Q: What does PET-OMAD-S (machine-learned potential) give for GaAlSb₂ (space group R3m, no. 160) (+2.4% (0001) biaxial strain)?
A: The volume is 29.9 Å³/atom.